First-principles data

YTi2TaO8 (C2/m) was studied in r²SCAN, where its theoretical lowest direct bandgap equals 2.93 eV and its theoretical SOC-corrected band gap equals 2.80 eV.
RbTlFeCl4 (P-1) was studied in r²SCAN+U+rVV10, where its theoretical lowest direct bandgap equals 2.96 eV and its theoretical SOC-corrected band gap equals 2.92 eV.